Formula & Symmetry & System & Functional & Remark & Result \\
\hline
Ni2CuAl5 & R3m & neutral Ni vacancy (12-fold site), 32-atom cell, from the pure elements & MACE-MPA-0 (machine-learned potential) & - & formation energy 1.2 eV \\
Cd2Zn6S5Se3 & P3m1 & neutral S vacancy (site 5 of 5), 48-atom cell, from the pure elements & PET-OMat-S+D3(BJ) (machine-learned potential) & - & formation energy 3.9 eV \\
AlMg$_{5}$Pt$_{6}$ & No. 71 & iron replacing platinum (13-fold site), substituted fraction x = 1/12 & PBEsol & - & DOS within ~0.4 eV of E$_{F}$ 0.327 states/eV per atom; near-E$_{F}$ spin polarization -27.58 %; total spin moment per cell 2.101 Bohr magnetons; maximum local spin moment 2.381 Bohr magnetons \\
As$_{2}$Cr & No. 34 & selenium replacing arsenic, substituted fraction x = 1/24 & vdW-DF2 & doubtful: it includes the strain energy of another functional's geometry & energy of substitution -0.5 eV \\
NiO$_{5}$Ti$_{2}$ (001) surface & No. 63 & d$_{slab}$ = 4.9 Å & HSE06 & - & surface energy per unit area 1.4 J/m² \\
InGa3Al2As6 & P1 & Sn substituting for As (site 6 of 6), 1 in 12 & rSCAN & doubtful: it includes the strain energy of another functional's geometry & energy of substitution 2.4 eV \\
BRu (110) surface & No. 109 & d$_{slab}$ = 7.0 Å & optPBE-vdW & - & DOS within ~0.2 eV of E$_{F}$ 0.788 states/eV per atom \\
α-O$_{5}$V$_{2}$ & No. 59 & hydrogen replacing oxygen (1-fold site), doped with 5% hydrogen & r2SCAN & - & cell parameter a 3.558 angstrom \\
Cu$_{3}$Si (111) surface & No. 221 & d$_{slab}$ = 6.2 Å & r2SCAN & - & surface energy per unit area 1.2 J/m² \\
CuRh$_{5}$ (110) surface & No. 123 & d$_{slab}$ = 5.7 Å & r2SCAN & - & workfunction 4.9 eV \\
AgCa$_{2}$In$_{8}$ & No. 123 & neutral calcium vacancy, 33-atom supercell, referenced to the pure elements & SevenNet-0 (machine-learned potential) & - & formation energy 1.6 eV \\
CoPSe & No. 29 & - & MACE-MPA-0 (machine-learned potential) & - & frequency of the lowest Γ-point optical mode (negative values denote imaginary frequencies) 147.9 1/cm \\
Sc2O & - & (101) film, about 12 Å thick, with Lu for the outermost Sc & HSE06 & - & DOS within ~0.2 eV of E$_{F}$ 0.572 states/eV per atom \\
CaFe2Si2 & I4/mmm & Ge substituting for Si, 1 in 10 & HSE06 & doubtful: it includes the strain energy of another functional's geometry & energy of substitution -0.1 eV \\
CrAsSe & Pca21 & - & LDA & - & maximum local spin moment 3.236 Bohr magnetons \\
triclinic Ba2GaSnP & P-1, no. 2 & neutral hydrogen interstitial, 30-atom cell & HSE06 & - & computed gap between the highest occupied and lowest unoccupied levels 0.000 eV \\